rev-vdW-DF2 run on Ba8Rh3Ag (R-3m) finished: density of states within about 0.4 eV of the Fermi level = 0.640 states/eV per atom
r²SCAN run on Sr2Au4AgGa3 (C222) finished: density of states within about 0.4 eV of the Fermi level = 0.403 states/eV per atom
vdW-DF2 run on Ag3Cu2 (P4/mmm) finished: density of states within about 0.4 eV of the Fermi level = 0.282 states/eV per atom
rVV10 run on UNi2Al3 (Cmmm), neutral V_Al defect (site 2 of 2), 36-atom cell finished: density of states within about 0.4 eV of the Fermi level = 1.000 states/eV per atom, net spin moment of the cell = 0.000 μB, largest spin moment on one atom = 1.662 μB
LDA run on V9W4 (R-3m), neutral v_W defect (16-fold site), 52-atom cell finished: density of states within about 0.4 eV of the Fermi level = 1.030 states/eV per atom
HSE run on TaPt3 (Pmmn) finished: density of states within about 0.4 eV of the Fermi level = 0.388 states/eV per atom
TPSS run on Zr5Al3N (P63/mcm) finished: density of states within about 0.4 eV of the Fermi level = 0.711 states/eV per atom
r2SCAN+rVV10 run on Ru2RhCoAl4 (R-3m), neutral Co vacancy, 32-atom cell finished: density of states within about 0.4 eV of the Fermi level = 0.388 states/eV per atom